DFT results

antiperovskite Fe3SnC (100) was studied in PET-MAD, where its adsorption energy of whole H2 by a learned potential, which relaxed the structures equals -0.52 eV.